Crystal & Space group & Functional & Formation enthalpy [eV atom⁻¹] & measured \\
\hline
Sc2TiO5 & Cmc2_1 & DFT (r2SCAN) & -3.7 & - \\
Li6Cu2ZnGe3 & Imm2 & r2SCAN+rVV10 & -0.3 & - \\
RbBaTiTaO6 & R3m & DFT (r2SCAN) & -3.1 & - \\
LiYCd2Te4 & P3m1 & r2SCAN+rVV10 & -1.0 & - \\
O3-type sodium cobalt oxide & - & r2SCAN+U & -1.5 & - \\
Zn2AlTaN4 & Pm & hybrid DFT (HSE06) & -0.7 & - \\
Cs2In3 & I4/mmm & DFT (r2SCAN) & -0.3 & - \\
Sc4O3N & Pm-3m & DFT (r2SCAN) & -2.9 & - \\
Se3S & P3121 & HSEsol & 0.0 & - \\
Sr3La2O6 & C2/m & hybrid DFT (HSE06) & -3.0 & - \\
IrGeP & Pmn21 & hybrid DFT (HSE06) & -0.6 & - \\
Tm2ZnO2Cl4 & P-3m1 & r2SCAN+D4 & -2.8 & - \\
PtSbAs & Pca2_1 & hybrid DFT (HSE06) & -0.6 & - \\
YCuPt2O6 & Cmmm & r2SCAN+U & -1.5 & - \\
copper sulfate (CuSO4) & Pnma & r2SCAN+U & -1.3 & formation enthalpy -769.86 kJ/mol (298 K) \\
Cs4BaP & P4/nmm & DFT (r2SCAN) & -0.4 & - \\
CoBe8Ga & R3m & DFT (PBEsol) & -0.1 & - \\
PoTe & Cmcm & rev-vdW-DF2 & 0.0 & - \\
AgAuGaAlTe4 & I-4 & hybrid DFT (HSE06) & -0.4 & - \\
Li2Sr2Ca2Ge2Te4Se3 & R-3m & r2SCAN+rVV10 & -1.4 & - \\
In4S3 & Cmc21 & r2SCANh & -0.6 & - \\
monazite-type thorium silicate & - & DFT (r2SCAN) & -3.6 & formation enthalpy -2110.8 kJ/mol (huttonite, 298.15 K) \\
Hf2TiN2 & C2/m & DFT (r2SCAN) & -1.6 & - \\
MnPt3O6 & Cmmm & r2SCAN+U & -1.0 & - \\
RbSiAsTe & P6_3mc & DFT (r2SCAN) & -0.6 & - \\
Ba4PbBi2SbO12 & R-3 & DFT (r2SCAN) & -2.1 & - \\
CuNiTe2 & P-3m1 & DFT (r2SCAN) & -0.1 & - \\
Nb2CuAl5 & P4/mmm & DFT (r2SCAN) & -0.3 & - \\
SmNi2P2 & I4/mmm & DFT (r2SCAN) & -1.1 & - \\
CaYO2F & R3m & DFT (r2SCAN) & -3.6 & - \\
Tl2BaSnTe4 & P-42_1c & r2SCAN+rVV10 & -0.8 & - \\
Na2CaTe & I4/mmm & r2SCAN+rVV10 & -0.9 & - \\